{"formula": "TaGa2", "sg": "I41/amd", "xc": "r2SCAN", "CIE 1976 lightness": 79, "CIE a*": -1, "b* coordinate in CIELAB colour space": 7, "metric chroma C*ab": 7}
{"formula": "SrBa2Te3", "sg": "P-3m1, No. 164", "xc": "r2SCAN+rVV10 shifted to the HSE06 gap", "calculated onset–gap separation (E_onset − E_gap) [eV]": 0.54, "photon energy hν at the 10 per micron onset of direct absorption [eV]": 2.99, "α at 589 nm (direct transitions only) [per μm]": 0.00, "ideal solar cell efficiency for a 0.5 μm thick absorber with direct absorption only [%]": 5.1}
{"formula": "SnSr2S3F2", "sg": "Pnma, No. 62", "xc": "HSE06", "calculated energy gap [eV]": 3.21, "experimental value": "SnSr2S3F2 (orthorhombic): band gap 3.06 eV"}
{"formula": "C26H24CoN10O4S4", "sg": "P-1, No. 2", "xc": "r2SCAN+rVV10", "electron effective mass mn* (density of states) [m_0]": 7.6, "effective density of states at the conduction band edge at room temperature [per cm³]": 5.3e+20, "gap to the next-higher conduction band in the same spin channel [eV]": 0.06, "absolute energy difference between the majority- and minority-spin conduction band edges [eV]": 0.00, "effective hole mass [m_0]": 13, "hole density-of-states effective mass [m_0]": 4.6}
{"formula": "C6H13Cl2Fe2NO11", "sg": "Cc, No. 9", "xc": "r2SCAN+U+rVV10", "Pugh ratio (K/G)": 2.66, "longitudinal acoustic velocity [km/s]": 3.91, "transverse speed of sound [km/s]": 1.95, "Debye velocity [km/s]": 2.19, "Debye temperature [K]": 292, "minimum lattice thermal conductivity κ_min [W/(m·K)]": 0.87}
{"formula": "Pm2GeI2", "sg": "P-3m1, No. 164", "xc": "r2SCAN+rVV10", "in-plane (ab) electron effective mass [m_0]": 0.21, "me* along c [m_0]": 1.2}
{"formula": "PtIr4", "sg": "Immm, No. 71", "xc": "r2SCAN", "450 nm reflectance [%]": 75, "550 nm reflectance [%]": 74, "633 nm reflectance [%]": 76, "650 nm reflectance [%]": 76}
{"formula": "ZnAg4Ca5", "sg": "P4/mmm, No. 123", "xc": "r2SCAN", "formation enthalpy [eV/atom]": -0.26}